crystal & symmetry & theory & result \\
\hline
Rh$_9$WV$_2$ & P4/mmm, No. 123 & r²SCAN & field gradient Vzz (V) 0.06 ×10²¹ V/m²; field gradient's asymmetry (V) 0.00; quadrupole coupling size (V) 0.080 MHz; highest NQR line (V) 0.017 MHz; field gradient Vzz (W) -1.09 ×10²¹ V/m²; field gradient's asymmetry (W) 0.00 \\
GaZnON & P3m1, No. 156 & HSE & theoretical least direct gap 0.96 eV; theoretical band gap with spin-orbit coupling 0.95 eV; theoretical least direct gap with spin-orbit coupling 0.95 eV \\
Au$_4$Mg$_2$Ba$_3$ & C2/m, No. 12 & r²SCAN & interband ε2 (3 eV) 4.6; interband ε2 (5 eV) 5.7 \\
VFrS$_3$ & P$\bar{1}$, No. 2 & r2SCAN+rVV10 & electron mass (at 2° from a) 2.4 m_e; electron mass (at 17° from b) 16 m_e; electron mass (at 3° from the normal to the ab plane) 46 m_e \\
AmCrO$_4$ & I4$_1$/amd, No. 141 & r2SCAN+U & theoretical band gap 0.00 eV \\
Ni$_2$YSr$_3$O$_8$ & Amm2, No. 38 & r2SCAN+U & resistivity times mean free path along worst axis 686 ×10⁻¹⁶ Ω m²; spin polarisation of current 100 % \\
Tc$_2$OsO$_8$ & P$\bar{3}$m1, No. 164 & r2SCAN+rVV10 & volume 14.1 Å³ per atom \\
Rb3Ag2NiF9 & P-3m1 & r²SCAN & Curie temperature 383 K; mean field temperature 609 K; Curie Weiss temperature -338 K; magnon bandwidth 802 meV \\
PtRh$_6$Mo$_2$ & C2/m, No. 12 & r²SCAN & volume 14.2 Å³ per atom \\
BiBa$_3$N$_2$ & Cmcm, No. 63 & r2SCAN+rVV10 & mean electron mass 0.55 electron masses \\
Ga$_2$Ru$_2$Mg & P4/mbm, No. 127 & r²SCAN & unscreened plasma energy of free electrons 1.82 eV; lowest plasmon 19.03 eV; sunlight absorbed by an opaque piece 47 %; daylight through a 10 nm film 26 %; width of hyperbolic range 0.00 eV; mean interband ε2 from 800 to 2500 nm 28 \\
CuCa$_3$Ge$_3$ & C2/m, No. 12 & r²SCAN & interband ε2 (3 eV) 15; interband ε2 (5 eV) 6.8 \\